Within HSE06, model 3 of an O vacancy near the interface of SiO2 on polar 4H-SiC faces (depth 1.1 Å from interface 1 into amorphous SiO2, 4H-SiC Si face (0001), site bonded to 2 Si) (remark: one site in one model) is found to have a net magnetic moment (spin only) in charge state 0 of 0.00 μB and a shortest Si-Si distance across the vacancy in charge state 0 of 2.74 Å.